DFT results

compound	symmetry	theory	formation enthalpy [eV/atom]	experimental value
HoRhIn	P-62m	DFT (r2SCAN)	-0.85	-
dilead silicate (Pb₂SiO₄)	Cc	DFT (PBE)	-1.83	Pb2SiO4 (phase not stated): formation enthalpy = -1363.1 kJ/mol (298 K)